formula, symmetry, system, method, remark, result, experimental value
Sn2GeTe4, P-1, "neutral Te vacancy (5-fold site), 35-atom cell", r2SCAN, -, density of states N(E) averaged over approximately EF ± 0.4 eV 0.367 states/eV per atom, -
Nb6Ag3Hg, Amm2, -, optB88-vdW, doubtful: it includes the strain energy of another functional's geometry, ΔHf 0.12 eV/atom, -
CsRb3Ag2PAs, Pm, -, LDA, -, calculated electronic band gap 0.80 eV, -
YAlN2, P-4m2, "Ge substituting for Al, 1 in 8", r2SCAN+SOC, doubtful: it includes the strain energy of another functional's geometry, energy of substitution 3.47 eV, -
Ni3In4, C2/m, "(001) surface, 14.7 Å film", r2SCAN, -, avg. NN distance rNN 2.563 Å; slab thickness between the outermost nuclei 12.93 Å; shortest interatomic contact 2.481 Å, -
intermetallic VWPt₆, P6̄m2, -, r2SCAN+SOC, -, density of states N(E) averaged over approximately EF ± 0.4 eV 0.760 states/eV per atom, -
Ca₄La₂As₃O₂(101), I4/mmm, 4.4-Å-thick slab, LDA, -, calculated electronic band gap 0.00 eV, -
nickel monosilicide(100), Pmmn, 4.4-Å-thick slab, PBEsol, doubtful, E_vac − EF 4.74 eV, NiSi (Pnma): work function = 4.82 eV